Computed values

A free-standing 2D crystal of NbWS$_4$ (Pmma) (thickness 1 layer) was studied in r²SCAN+rVV10, where its calculated band gap equals 0.00 eV.